{"compound": "Na2CdSiS3Te", "space_group": "Cm", "method": "HSE06", "volume [Å³/atom]": 25.5}
{"compound": "4H-zinc sulfide", "space_group": "P6₃mc, no. 186", "system": "sheared by +2.25% between the [11̄00] and [112̄0] axes", "method": "r2SCAN", "energy relative to the unstrained cell [meV/atom]": 1.077, "shear stress [GPa]": 0.780}